Crystal; Symmetry; measured; Functional; Static dielectric constant ε0
Si3(BO3)4; I-43d, No. 220; -; r²SCAN+rVV10; 3.6
PbLa2S4; P-4, No. 81; -; r²SCAN+rVV10; 45.4
Sr2Nb2O7; Ima2; Sr2Nb2O7 (Cmc21): static permittivity 48 (at 10 kHz); r²SCAN; 61.6
LaCuS2; P21/c, No. 14; -; r²SCAN+rVV10; 17.7
TiPN3; Cc, No. 9; -; r²SCAN; 13.7
SrB2O4 (strontium metaborate); R-3, No. 148; -; r²SCAN+rVV10; 5.9
Dy3CuGeSe7; P63, No. 173; -; r²SCAN; 16.4
Si4O5(PO4)2; P-1, No. 2; -; r²SCAN; 5.0